DFT results

Within DFT-r2SCAN, Ni-doped Σ9 (221)[11̄0] symmetric tilt grain boundary of fcc Rh (on a Rh site at a distance of 2.4 Å from the grain boundary plane, 1 solute atom per 0.87 nm² of boundary) (remark: this method missed its lab check) is found to have a segregation energy from a substitutional site in bulk Rh (negative if bound) of -0.01 eV.